Calculated properties

r2SCAN ΔSCF on r2SCAN+rVV10 geometries run on bare, unpassivated (110) In₀.₅Ga₀.₅As, O atom (bonded to H and C; donating an H bond to O) of intact adsorbed acetylacetone (enol), coverage 0.69 × 10¹⁴ cm⁻² (remark: not checked against measurements; the alloy is an ordered stand-in) finished: initial-state part of the O 1s shift (relative to O bonded to H and C in gaseous Hacac) = 1.75 eV
r2SCAN ΔSCF on r2SCAN+rVV10 geometries run on hydroxylated m-HfO₂(-111) surface with terminal OH, bridging OH and H₂O coverages of 2.3, 2.3 and 2.3 nm⁻², surface O atom (bonded to 2 H and Hf; donating an H bond to O; 0.3 Å below the adsorbate-free surface's top heavy atom) beside reacted HBr (split into Br (on Hf) and H (on O)), coverage 0.76 × 10¹⁴ cm⁻² (remark: its lab check passed, but had no case like this; other products may be lower) finished: O 1s binding energy (referenced to the vacuum level of the adsorbate-free surface, calibrated to one measured line) = 538.42 eV, O 1s core-level shift with respect to the substrate line = 3.68 eV, O 1s initial-state shift vs. the substrate line = 1.94 eV, O 1s core-level shift from the substrate line (final-state part only) = 1.74 eV
PBEsol + non-self-consistent spin-orbit coupling on rescaled r2SCAN geometries run on niobium phosphide NbP (space group I4₁md), free-standing (112) nanofilm (thickness 1.09 nm), thickness: 10 atomic layers, non-equivalent faces, top termination: Nb, top-side adsorbate: O (ordered, 3.4 atoms/nm²), T = 300 K, J ∥ [1-10] (remark: not checked against measurements) finished: Sharvin conductance per unit width with E_F shifted by -0.2 eV = 1.66 G₀/nm, Sharvin conductance per unit width with E_F shifted by -0.1 eV = 1.80 G₀/nm, Sharvin conductance per unit width with E_F shifted by +0.1 eV = 2.21 G₀/nm, Sharvin conductance per unit width with E_F shifted by +0.2 eV = 3.26 G₀/nm
rev-vdW-DF2 run on pristine Si(001)(2×1), band of the antisymmetric N-H stretch of NH2 bonded to Ge (one mode per cell) at the reacting site after the step NH3(g) → NH2* + H* (at neighbouring atoms of two dimers in one row (bare Ge and bare Ge)), cell area 2.4 nm² (remark: not checked against measurements; the product may have lower forms) finished: I_IR per cell (E ⊥ surface) = 2.2 km/mol
HSE06 on r2SCAN geometries run on amorphous Ga-Zn oxide (Ga:Zn = 1:1), Ga atom (bonded to 4 O at 1.81 to 1.92 Å) (the 3rd highest in coupling of 6 such), defect-free, quenched sample 3 (remark: such values missed their lab check; a learned potential made the glass) finished: C_Q(⁷¹Ga) = -12.9 MHz
PBE0-D3(BJ) on r2SCAN+rVV10 geometries run on CaMgSi₂O₆ glass, reaction Ca-O + H2 → Ca-H + H-O of one molecule with one Ca-O bond, for one 2.31 Å bond chosen for a low-energy transition state, attacked Ca bonded to 6 O, leaving O bonded to 1 Si and 2 Ca at 108° and 132° to that bond (remark: the same calculation in r2SCAN+rVV10 missed its lab check on reaction energies; a learned potential made the glass; other bonds change too; the search is unsure in glasses with a metal; the attacked bond doesn't fully break) finished: ΔE_r with respect to the isolated gas molecule and the empty glass host (exothermic if < 0) = 0.69 eV
RPBE//rev-vdW-DF2 run on Al(Me-amd)(CH₃)₂/Ni₂Al₃(10-11) (Al-terminated), Me-amd: N,N'-dimethylacetamidinate (remark: the same calculation in rev-vdW-DF2 missed its lab check) finished: ΔE_ads (negative for stable adsorption) = -0.51 eV, formation energy w.r.t. Al(s) + CH₄(g) + NH₃(g) + H₂(g) = 5.13 eV
HISS run on F on N's site with added H near the interface of Si3N4 on the polar faces of GaN, 1.2 Å into the GaN from its (0001) gallium-face interface with Si₃N₄ (interface 1) (remark: one site in one model; a metastable level in HSE06; its depth differs with its charge; the same calculation in HSE06 missed its lab check) finished: thermodynamic charge transition level ε(+3/+2) referenced to the GaN valence band maximum = 2.79 eV, thermodynamic charge transition level ε(+2/+1) referenced to the GaN valence band maximum = 2.18 eV
optB88-vdW on rev-vdW-DF2 geometries run on unpassivated (110) face of rutile-structured TiO₂, ordered monolayer of the alcohol C4H10O (R-OH → RO* + H*, R = butyl, H* on a surface anion), grafting density 2.61 molecules/nm², 1 per simulation cell (remark: not checked against measurements; sensitive to the slab's thickness) finished: grafting energy per molecule from the vapour onto the ungrafted surface (favourable when negative) = -1.66 eV
r²SCAN run on amorphous indium-zinc oxide (2:1 In:Zn), In atom (bonded to 6 O at 2.04 to 2.35 Å), non-defective cell, melt-quench realization 6 (remark: such values missed their lab check, which had only other elements; a learned potential made the glass) finished: ¹¹⁵In NQCC (C_Q) = -328 MHz, η_Q = 0.16
DD-r2SCAN run on monoclinic Ga₂O₃, complex formed by an O monovacancy and a substitutional Sn impurity at the Ga site (V_O–Sn_Ga), Ga site: 4-fold O coordination, mean distance 1.84 Å, O site: 3-fold Ga coordination, mean distance 1.91 Å, net moment 1 μB (q = +2) and 0 μB (q = +1), metastable geometry for q = +2 (remark: one charge is never the lowest (negative U); the pair isn't bound at some charges; such barriers missed their lab check, and real ones can be far lower) finished: classical thermal barrier for electron capture from the 1D configuration-coordinate model, starting charge state +2 = 1.49 eV, Marcus barrier for electron capture in charge state +2 = 1.57 eV
DD-r2SCAN run on zinc-blende SiGe, complex formed by H in an interstitial position and a substitutional Ga impurity at the Si site (Hᵢ–Ga_Si), chemically ordered alloy, total spin moment of 1 μ_B in the -1 charge state and 0 μ_B in the -2 charge state, with the -1 state in a metastable geometry (remark: one charge is never the lowest (negative U); the pair isn't bound at some charges; depends on the cell's size) finished: ΔQ in the one-dimensional configuration coordinate diagram (-1/-2) = 1.60 amu^½ Å, maximum ionic displacement between the -1 and -2 charge states = 0.14 Å
r²SCAN run on w-AlN, complex formed by H in an interstitial position and a substitutional Y impurity at the Al site (Hᵢ–Y_Al), charge +1, Cs symmetry, local vibrational mode: the highest of 4, mainly a stretch of N-H finished: fractional contribution of the defect's hydrogen atom to the kinetic energy of the mode = 0.94, fraction of the mode's kinetic energy on one N atom 1.02 Å from the defect H atom = 0.06, inclination to the c axis of the motion of the hydrogen atom in the defect = 71 deg
r²SCAN run on GeTe (space group R3m), polar rhombohedral, pulled along [2-1-10], all other stress components relaxed to zero (remark: past the first instability in r2SCAN) finished: [01-10] lateral strain at a longitudinal tensile strain of 20% = -7.8 %, [01-10] lateral strain at a longitudinal tensile strain of 22.5% = -9.8 %, [01-10] lateral strain at a longitudinal tensile strain of 25% = -11.6 %, [01-10] lateral strain at a longitudinal tensile strain of 27.5% = -13.7 %
PW6B95-D3(BJ) on a saddle from the learned potential OrbMol-v2 run on gas-phase oxidative addition Ir(C2H4)Cp + N2H4 → Ir(C2H4)(NH2)2Cp (remark: not checked against measurements; DFT didn't confirm this saddle) finished: electronic energy change from the separated reactants to the transition structure on the singlet potential energy surface = 48.5 kJ/mol
r²SCAN run on Co_Al substitutional defect at the coincidence-site interface of RuAl(110) and TiN(111) with N termination of TiN, solute coverage 1 atom per 1.64 nm², 13:21 coincidence cell, 11.3° rotation, TiN strained 1.7% and -1.2% (remark: this method missed its lab check; an idealized interface, with no sites tried inside the TiN; the host has moments that may be an artifact) finished: Rice-Wang strengthening energy per solute atom (positive = strengthening, negative = embrittling), solute remaining on the RuAl surface = 0.05 eV, change in work of separation per unit area, solute on the RuAl fracture surface = 0.00 J/m2